{"formula": "Si5CSn4", "sg": "R3m", "case": "+0.5% equibiaxial strain in (11-20)", "xc": "r2SCAN", "electronic density of states near the Fermi level (within about 0.2 eV) [states/eV per atom]": 0.063, "strain energy per atom [meV atom⁻¹]": 0.574, "average in-plane stress (tensile positive) [GPa]": 0.811}